Calculated properties

amorphous gallium zinc oxide with an atomic Ga:Zn ratio of 5:1, random atom, defect-free by HSE06 ΔSCF on r²SCAN geometries (remark: not checked against measurements; a learned potential made the glass) → Zn 2p core-level shift (CLS) averaged over the 3 sites with 5 O as bonded neighbours and referenced to the mean Zn binding energy in the defect-free film -0.15 eV
H in bcc Ta at the Σ = 3 symmetric tilt boundary, GB plane (111), rotation axis [1-10], one solute atom per 0.76 nm² by r²SCAN (remark: only its sign was checked against measurements; the host has moments that may be an artifact) → Rice-Wang change in work of separation per solute atom, solute at its most stable site on either fracture surface (negative if embrittling) -0.43 eV, ΔW<sub>sep</sub> (solute at its lowest-energy fracture-surface site) -0.09 J m-2
amorphous indium gallium oxide with an atomic In:Ga ratio of 1:1, O atom (bonded to 2 In and 2 Ga; 3.29 Å from the defect) at an O vacancy with one H 3.2 Å away (charge -1; as H on metal; the missing O was bonded to 3 In and 1 Ga; the metals nearest to the vacant site are Ga at 1.7 Å, In at 1.8 Å, In at 2.5 Å, Ga at 3.6 Å and Ga at 3.7 Å) by r²SCAN (remark: not checked against measurements; a learned potential made the glass; metals trap two of the electrons, and in HSE06 such forms are almost never as stable as charge +1; without the cell's charged background, about 0.2 eV higher per unit of positive charge; with the core hole its sign may differ) → initial-state O 1s core-level binding energy shift relative to the O average in the defect-free film 0.47 eV, initial-state ΔBE(O 1s) vs. the same atom without the defect 0.05 eV
α-cristobalite SiO<sub>2</sub>(101) surface with 4.9 single silanol groups per nm², loss peak (mostly the O-H stretch of hydrogen-bonded OH bonded to Mo) in the infrared difference spectrum (after less before, reacting groups only, field normal to the surface, 20 cm-1 line width) of the step O-MoCl3(OH)* + H2O → O-MoCl2(OH)2* + HCl (earlier: MoCl5 binds at O-H and loses Cl as HCl, then H2O replaces the grafted group's Cl with OH, releasing HCl), 1.6 nm² cell by r²SCAN+rVV10 (remark: not checked against measurements; the product may have lower forms) → IR intensity loss per cell (equivalent single line of the same peak height) 170 km/mol
amorphous indium zinc oxide with an atomic In:Zn ratio of 1:5, In atom (bonded to 6 O; 2.76 Å from the defect) at interstitial H (charge +1; as a hydroxyl; nearest metals Zn at 2.2 Å, Zn at 2.4 Å, Zn at 2.6 Å, Zn at 2.7 Å and In at 2.8 Å) by r²SCAN (remark: such values missed their lab check, which had only other elements; a learned potential made the glass) → quadrupole coupling constant C_Q of ¹¹⁵In -95 MHz, EFG asymmetry parameter η 0.47
the reaction ZrCpCl3* → ZrCl3* + (Cp)* on Si-terminated ZrSi2(021) (axes c < a < b) by rev-vdW-DF2 → breaking Zr-C bond distance at the TS 2.61 Å, transition-state imaginary-mode wavenumber with immobile slab atoms, sign dropped 53 cm⁻¹, transition-state net Bader charge of the adsorbate -0.35 e, change in forward activation energy on including zero-point energy -0.09 eV
p(2×2) buckled-dimer reconstruction of clean Si(100), band of the Si-Cl stretch of Cl bonded to Si (one mode per cell) at the reacting site after the step HfCl4 → HfCl3* + Cl*, 1.2 nm² cell by GGA-PBEsol (remark: not checked against measurements; the product may have lower forms; rough, from few k-points) → IR intensity per cell summed over both in-plane directions 37 km/mol
Ge(111):H (1 H per top Ge), etch step (*Ge)SiH3 + H2O(g) → *GeH + SiH3(OH)(g) (H2O breaking the last Si-Ge back bond), 1.25 nm² cell by transition-state theory on r²SCAN+rVV10 (remark: this method missed its lab check on barriers) → log10 reaction rate (s⁻¹ per free site, from gas, 1 Torr, 25 °C) -17.4, log10 reaction rate (s⁻¹ per free site, from gas, 1 Torr, 250 °C) -9.4, log10 reaction rate (s⁻¹ per free site, from gas, 1 Torr, 600 °C) -5.1
LaLuO<sub>3</sub> crystallized in a perovskite lattice, (111) film at 0% biaxial strain, space group Pnma, pseudocubic axes a ≤ b ≤ c, single domain at 0 K and fixed strain by r²SCAN+rVV10 with PBEsol's Born charges and ε∞ (remark: not checked against measurements) → secant permittivity along the film normal between ±1 MV/cm 30.7, out-of-plane induced polarization at 1 MV/cm 2.63 μC/cm2, capacitive energy density at 1 MV/cm (E ⊥ film plane) 1.33 J/cm³
quartz-type germanium dioxide, silicon-aluminum pair (Si<sub>Ge</sub>–Al<sub>Ge</sub>), charge -1, C1 symmetry, local vibrational mode: the 4th highest of 11, shared by the defect's Al and Si, in a phonon gap by r²SCAN → fraction of the mode's kinetic energy localized on the defect's Al atom 0.31, fraction of the mode's kinetic energy localized on the defect's Si atom 0.23, fraction of the mode's kinetic energy on one O atom 1.59 Å from the defect Si atom 0.21, fraction of the mode's kinetic energy on an O atom 1.64 Å from the defect's Si (largest fraction among 3 such atoms) 0.09, fraction of the mode's kinetic energy on an O atom 1.64 Å from the defect's Si (2nd largest fraction among 3 such atoms) 0.04, mode kinetic energy fraction on O at 1.64 Å from the defect Si atom (3rd highest value among 3 such neighbors) 0.02
dissociation of adsorbed HCOOH to adsorbed HCO and OH on the Mo(110) surface with (CH<sub>3</sub>)<sub>3</sub>CN preadsorbed at a coverage of 1.7 nm⁻², 1.75 nm² cell by harmonic transition-state theory on optB88-vdW//rev-vdW-DF2 (remark: the same calculation in rev-vdW-DF2 missed its lab check on clean surfaces' barriers) → lg(k<sub>fwd</sub>/s⁻¹) at 200 °C 10.9, lg(k<sub>fwd</sub>/s⁻¹) at 300 °C 11.4, lg(k<sub>fwd</sub>/s⁻¹) at 400 °C 11.7, log10 of the site-normalized backward rate constant in s⁻¹ at unit coverages, 300 °C -2.7
rhodium (100) surface, bare before adsorption, with 3.5 × 10¹⁴ H atoms/cm² adsorbed, reaction 1/2 H2(g) → H(surface), 1.15 nm² cell by r²SCAN+rVV10 (remark: this method missed its lab check; its electronic state is in doubt) → mean energy of reaction for building up this coverage from zero -0.64 eV, interval-averaged reaction energy (coverage from 0.9/nm² to the current coverage) -0.64 eV
Ti substitution for Si at the (111) TB in MnP-type NiSi, substituting on the most compressed Si site, one solute atom per 1.14 nm² by r²SCAN (remark: not checked against measurements) → segregation energy relative to a substitutional site in bulk NiSi (negative = favorable segregation) -0.24 eV
polar o-phase (Pca21) ZrO<sub>2</sub> (011) film with 6 layers of metal ions and vacuum on both sides, polar axis c, with 3 H2O taken up on each face and 1 × (H⁺ taken off on the positive face and H⁺ added on the negative face) per 38 Å² cell by r²SCAN+rVV10 (remark: not checked against measurements) → mean Bader charge of H2O bound to no cations (at the polarization's negative face) 0.00 e
H interstitial close to the Ge(001)/Al<sub>2</sub>O<sub>3</sub> interface, 5.8 Å into the amorphous Al2O3 from interface 2, the lower (001) face of Ge against Al2O3, bonded to 1 O at charge +1, bonded to 2 Al at charge -1, Fermi level at the VBM of Ge, against H2 molecules by HISS (remark: one site in one model; includes a wider rearrangement of the stack; not checked against measurements) → ΔE<sub>f</sub>, charge state +1 -1.40 eV
pristine (001) facet of m-HfO<sub>2</sub>, surface Hf atom (bonded to 5 O and H, and to Si of the adsorbate; 0.9 Å below the adsorbate-free surface's top heavy atom) beside intact adsorbed SiHMe3, coverage 0.95 per nm² by PBEsol ΔSCF on r²SCAN+rVV10 geometries (remark: its lab check passed, but had no case like this; the surface is metastable, as it has a lower form; its calibration, in a metal, may not carry over; at best metastable, as a reacted form is lower; less sure for a transition metal in a compound) → Hf 4f7/2 core ionization energy (relative to the vacuum level of the surface with no adsorbate, calibrated using one experimental peak) 21.76 eV
a shorted capacitor of polar (Pca21) Hf0.5Zr0.5O2 (111) between Ir(111) electrodes, 6 cation planes thick, ordered alloy, fcc Ir strained to fit the film, abrupt single-domain model, polarization counted from cubic fluorite, with 1/2 H added for each outermost cation at its top interface, polarized toward the top interface by r²SCAN+rVV10 (remark: not checked against measurements) → normal component of the zero-field polarization for the geometry of the film's central layers, measured from centrosymmetric cubic fluorite 32.4 μC/cm2, electric flux density at the center of the film 32.1 μC/cm2, out-of-plane lattice strain in the center of the film relative to bulk under the same in-plane strain 0.0 %, average out-of-plane polar cation–anion displacement in the bulk 0.17 Å
near-interface O vacancy in polar-face SiO<sub>2</sub>/4H-SiC interface model 3, 5.6 Å into the amorphous SiO2 from interface 1, the Si face, (0001), of 4H-SiC against SiO2, total charge 0, reaction: Si-Si + H2 → Si-H + H-Si by HISS (remark: one path at one site in one model; may include a change elsewhere in the stack; not checked against measurements) → ΔE‡ (forward) 1.95 eV, reverse barrier 3.73 eV, reaction energy -1.78 eV
bare GaN(10-10), surface Ga atom (bonded to 3 N, and to O of the adsorbate; level with the adsorbate-free surface's top heavy atom; Ga-N 1.91 to 1.94 Å, Ga-adsorbate O 2.08 Å) beside intact adsorbed CO2, coverage 1.01 per nm² by r²SCAN ΔSCF on r²SCAN+rVV10 geometries (remark: its lab check passed, but had no case like this; its calibration, in a metal, may not carry over) → Ga 2p3/2 core ionization energy (relative to the vacuum level of the surface with no adsorbate, calibrated using one experimental peak) 1122.65 eV
amorphous In-Ga-Zn oxide (In:Ga:Zn = 1:1:4), Zn atom (bonded to 4 O; 3.74 Å from the defect) at an O vacancy holding one H (charge -1; as H on metal; the missing O was bonded to 1 In, 1 Ga and 2 Zn; nearest metals Ga at 1.9 Å, Zn at 2.1 Å, In at 2.4 Å, Zn at 2.6 Å and In at 3.3 Å) by r²SCAN (remark: not checked against measurements; a learned potential made the glass; it may ionize in a larger cell; metals trap two of the electrons, and in HSE06 such forms are almost never as stable as charge +1; without the cell's charged background, about 0.2 eV higher per unit of positive charge; with the core hole its sign may differ) → initial-state Zn 1s core-level binding energy shift relative to the Zn average in the defect-free film 0.20 eV, initial-state ΔBE(Zn 1s) vs. the same atom without the defect -0.02 eV
the intermediate in the aqueous cleavage of the Ta-O bond of TaO(OH)2-OTaO(OH)2 (a cluster model of Ta2O5) by HF, no further explicit waters, etchant at 1 mol/L, a path on which the metal first binds the new group; at this point: with the bond whole and a new group other than water on the metal by ωB97M-V/SMD//B3LYP-D4 → Ta-O Wiberg bond order (bond to the leaving group) 0.87, charge of the central Ta in Knizia's intrinsic atomic orbital scheme 2.13 e, q<sub>IAO</sub>(leaving O) -0.81 e, bond order (Wiberg) of the new Ta–F linkage 0.67
amorphous gallium zinc oxide with an atomic Ga:Zn ratio of 2:1, O atom (bonded to 1 Ga and 2 Zn at 1.82 to 2.10 Å), defect-free, quenched sample 5 by LAK on r²SCAN geometries (remark: such values missed their lab check; a learned potential made the glass; the sign means little, as η is near 1) → ¹⁷O C_Q -4.75 MHz
thermal (non-plasma) ALD of MoSi<sub>2</sub> on the Mo/Si-terminated tetragonal MoSi<sub>2</sub>(110) surface, MoF<sub>6</sub> first, then Si<sub>2</sub>H<sub>6</sub>, doses: 10 Pa for 2 s then 100 Pa for 10 s, with 5 s purges by a mean-field microkinetic model on optB88-vdW//rev-vdW-DF2 (worse than guessing on published processes) (remark: this model missed its lab check; some by-products' volatility is assumed; saturation is unsure, as dense layers rebuild the surface; self-limited growth; the amount may depend on the film's assumed reach) → net number of Mo atoms deposited per unit area per cycle at 100 °C 2.7 atoms/nm², net number of Si atoms deposited per unit area per cycle at 100 °C 5.4 atoms/nm², net number of Mo atoms deposited per unit area per cycle at 200 °C 1.9 atoms/nm², net number of Si atoms deposited per unit area per cycle at 200 °C 3.7 atoms/nm², net number of Mo atoms deposited per unit area per cycle at 300 °C 3.0 atoms/nm², net number of Si atoms deposited per unit area per cycle at 300 °C 6.0 atoms/nm²
Al(111) with 25% of its top-layer atoms replaced by Au by r²SCAN+rVV10 (remark: the added element's arrangement is assumed) → ε<sub>d</sub> − E<sub>F</sub> of surface-layer Au -5.10 eV
cubic diamond (carbon), substitutional vanadium impurity, charge -1, spin 1, about Td symmetry, nucleus: C with 4 C at 1.52 to 1.54 Å, 5.06 Å from the atom with the most spin, mean of 12 alike by DD-PBE0 on HSE06 geometries → A<sub>iso</sub>(¹³C) 0.74 MHz, ¹³C anisotropic hyperfine parameter b (A∥ = a + 2b) 0.11 MHz, atomic spin population (Voronoi partitioning) 0.001 electrons
β-Si<sub>3</sub>N<sub>4</sub> (10-10) surface without adsorbates, surface Si atom (bonded to 4 N; 0.6 Å below the adsorbate-free surface's top heavy atom; one of 3 alike) beside intact adsorbed SiMe3(NMe2), coverage 0.76 per nm² by r²SCAN ΔSCF on r²SCAN+rVV10 geometries (remark: its lab check passed, but had no case like this; a bond of the surface opens) → Si 2p3/2 core ionization energy (relative to the vacuum level of the surface with no adsorbate, calibrated using one experimental peak) 108.18 eV, binding energy offset of the silicon 2p3/2 photoemission peak from the substrate's own peak 0.79 eV, initial-state Si 2p3/2 chemical shift referenced to the substrate signal 0.91 eV, screening component of the substrate-referenced silicon 2p3/2 binding-energy shift -0.12 eV
anatase-structured TiO<sub>2</sub>–GeO<sub>2</sub> ordered as a (100) superlattice, 2 and 2 cation planes in turn, stress-free, space group Pmna by GGA-PBEsol (remark: not checked against measurements) → lowest zone-centre optical mode frequency (48-atom cell, LO–TO splitting neglected) 72 cm⁻¹, Gamma-point frequency of the top optical branch (48-atom cell, nonanalytic term omitted) 822 cm⁻¹
wurtzite aluminum nitride, yttrium-gallium pair (Y<sub>Al</sub>–Ga<sub>Al</sub>), charge +1, spin 1/2, about C1 symmetry, nucleus: N with 2 Al at 1.91 to 1.95 Å, 1 Ga at 1.97 Å and 1 Y at 2.20 Å, with the most spin by HSE → p-orbital spin population in the atom's PAW sphere 0.461 electrons
Al7BN8 (Cm), Pt on Al's site, an ordered alloy, on the 4b site with 4 N neighbours at a mean 1.90 Å by DD-RSH-CAM (remark: a further charge may be stable) → most positive stable charge 3 e, lowest value of q among the stable charge states -3 e
Cl_O in a-InGaZnO<sub>4</sub> (cooling rate 270 K/ps), at an O site originally bonded to Zn at 1.87 Å, Zn at 1.98 Å, In at 2.08 Å, In at 2.22 Å by DD-PBE0 (remark: a learned potential made the glass; not checked against measurements; one site in one model; includes a lasting rearrangement of the glass) → reaction energy E<sub>r</sub> for occupying the vacant O site from ½Cl<sub>2</sub> (charge state going from 0 to +1, electron chemical potential at the CBM, negative if downhill) -2.44 eV, reaction energy E<sub>r</sub> for occupying the vacant O site from ½Cl<sub>2</sub> (charge state going from +2 to +1, electron chemical potential at the CBM, negative if downhill) -4.00 eV
amorphous In-Ga-Zn oxide (In:Ga:Zn = 1:4:1), In atom (bonded to 5 O; 3.84 Å from the defect) at an O vacancy (charge 0; the missing O was bonded to 3 Ga; nearest metals Ga at 1.4 Å, Ga at 1.7 Å, Ga at 2.4 Å, Ga at 3.5 Å and In at 3.6 Å) by HSE06 on r²SCAN geometries (remark: such values missed their lab check, which had only other elements; a learned potential made the glass) → quadrupole coupling constant C_Q of ¹¹⁵In -294 MHz
amorphous phase of In-Ga-Zn-O with 5:1:3 cation stoichiometry, O atom (bonded to 2 In and 2 Zn; 2.92 Å from the defect) at two interstitial H from a split H2 (charge 0; as one H on metal and a hydroxyl; the metals nearest to either H are Zn at 1.7 Å, Zn at 2.0 Å, In at 2.5 Å, In at 2.6 Å and In at 2.6 Å) by r²SCAN (remark: such values missed their lab check; a learned potential made the glass) → ¹⁷O C_Q 3.59 MHz, EFG asymmetry parameter η 0.21